DFT results

ordered VGe0.5Si1.5 (Amm2) by r²SCAN -> formation energy per atom -0.29 eV per atom
beta-magnesium silicide, +2% biaxial strain in the (111) plane by HSE06 -> computed minimum vertical band gap 2.251 eV; vs measured: unstrained Mg2Si (Fm-3m): smallest direct gap = 2.17 eV
NaSnGaF6 (P3) by HSE06 -> computed minimum vertical band gap 5.681 eV
Ta3P5 (Cmcm), +1.5% biaxial strain in the (010) plane by r²SCAN -> longest Ta–X distance (X = first-shell neighbor) 2.549 Å, strain along the (010) plane normal -0.901 %